Calculated properties

| Formula | Space group | System | Theory | Remark | Result | experimental value |
|---|---|---|---|---|---|---|
| SrCuGaN | P4/nmm | - | r2SCAN meta-GGA | - | basal-plane resistivity due to electron-phonon scattering at 300 K 18.99 μΩ-cm; phonon-limited resistivity along the c axis at 300 K 189.7 μΩ-cm; λ_e-ph 0.475; electronic mean free path ℓ at 300 K 8.525 nm | - |
| Y2PdRh | P4/mmm | - | r2SCAN meta-GGA | - | basal-plane resistivity due to electron-phonon scattering at 300 K 11.43 μΩ-cm; phonon-limited resistivity along the c axis at 300 K 9.738 μΩ-cm; λ_e-ph 0.283; electronic mean free path ℓ at 300 K 11.42 nm | - |
| NbW2Mo2C5 | P3m1 | - | r2SCAN meta-GGA | - | basal-plane resistivity due to electron-phonon scattering at 300 K 18.25 μΩ-cm; phonon-limited resistivity along the c axis at 300 K 66.01 μΩ-cm; λ_e-ph 0.315; electronic mean free path ℓ at 300 K 9.240 nm | - |
| TaHfMo4 | P-3m1 | - | r2SCAN meta-GGA | - | basal-plane resistivity due to electron-phonon scattering at 300 K 10.29 μΩ-cm; phonon-limited resistivity along the c axis at 300 K 10.41 μΩ-cm; λ_e-ph 0.390; electronic mean free path ℓ at 300 K 8.406 nm | - |
| Mg2NbAg3 | P4/mmm | - | r2SCAN meta-GGA | - | basal-plane resistivity due to electron-phonon scattering at 300 K 9.490 μΩ-cm; phonon-limited resistivity along the c axis at 300 K 23.46 μΩ-cm; electronic mean free path ℓ at 300 K 11.45 nm | - |
| Y3IrNi2Al3 | P-62m | in the unit cell of Y3IrPd2Al3 | r2SCAN meta-GGA | - | basal-plane resistivity due to electron-phonon scattering at 300 K 105.7 μΩ-cm; phonon-limited resistivity along the c axis at 300 K 33.71 μΩ-cm; λ_e-ph 0.831; electronic mean free path ℓ at 300 K 3.019 nm | - |
| ScPd2Cu | I4/mmm | - | r2SCAN meta-GGA | - | basal-plane resistivity due to electron-phonon scattering at 300 K 9.513 μΩ-cm; phonon-limited resistivity along the c axis at 300 K 5.108 μΩ-cm; λ_e-ph 0.161; electronic mean free path ℓ at 300 K 19.05 nm | - |
| HfVGa | P4/nmm | - | DFT (PBEsol) | doubtful | basal-plane resistivity due to electron-phonon scattering at 300 K 27.31 μΩ-cm; phonon-limited resistivity along the c axis at 300 K 68.25 μΩ-cm; λ_e-ph 0.599; electronic mean free path ℓ at 300 K 3.333 nm | - |
| Ti2AlC | R3m | - | DFT (PBEsol) | - | basal-plane resistivity due to electron-phonon scattering at 300 K 9.604 μΩ-cm; phonon-limited resistivity along the c axis at 300 K 71.03 μΩ-cm; λ_e-ph 0.160; electronic mean free path ℓ at 300 K 14.15 nm | Ti2AlC (MAX phase): resistivity 36 μΩ cm (300 K, residual resistivity ratio 4.9); Ti2AlC (P63/mmc): resistivity 22.7 μΩ cm (ceramic) |
| SrPtAs | P63/mmc | - | DFT (PBEsol) | - | basal-plane resistivity due to electron-phonon scattering at 300 K 36.22 μΩ-cm; phonon-limited resistivity along the c axis at 300 K 383.3 μΩ-cm; λ_e-ph 0.843; electronic mean free path ℓ at 300 K 2.901 nm | - |
| Mg2LaCu2 | I4/mmm | on the lattice of Mg2LaPt2 | DFT (PBEsol) | - | basal-plane resistivity due to electron-phonon scattering at 300 K 14.85 μΩ-cm; phonon-limited resistivity along the c axis at 300 K 16.24 μΩ-cm; λ_e-ph 0.378; electronic mean free path ℓ at 300 K 7.417 nm | - |
| LaLuSbTe | R3m | - | r2SCAN meta-GGA | - | basal-plane resistivity due to electron-phonon scattering at 300 K 22.97 μΩ-cm; phonon-limited resistivity along the c axis at 300 K 21.39 μΩ-cm; λ_e-ph 0.261; electronic mean free path ℓ at 300 K 9.428 nm | - |
| Ta4CoP | I422 | - | DFT (PBEsol) | doubtful | basal-plane resistivity due to electron-phonon scattering at 300 K 86.50 μΩ-cm; phonon-limited resistivity along the c axis at 300 K 72.78 μΩ-cm; λ_e-ph 0.159; electronic mean free path ℓ at 300 K 6.200 nm | - |
| BaSrCa2Pt | P4/mmm | - | r2SCAN meta-GGA | - | basal-plane resistivity due to electron-phonon scattering at 300 K 34.51 μΩ-cm; phonon-limited resistivity along the c axis at 300 K 43.61 μΩ-cm; λ_e-ph 0.205; electronic mean free path ℓ at 300 K 8.579 nm | - |
| Cu3Sb (tricopper antimonide) | P6_3/mmc | - | r2SCAN meta-GGA | - | basal-plane resistivity due to electron-phonon scattering at 300 K 20.41 μΩ-cm; phonon-limited resistivity along the c axis at 300 K 15.35 μΩ-cm; λ_e-ph 0.395; electronic mean free path ℓ at 300 K 8.729 nm | - |
| Sc2PN | R-3m | - | r2SCAN meta-GGA | - | basal-plane resistivity due to electron-phonon scattering at 300 K 22.07 μΩ-cm; phonon-limited resistivity along the c axis at 300 K 36.66 μΩ-cm; λ_e-ph 0.228; electronic mean free path ℓ at 300 K 13.62 nm | - |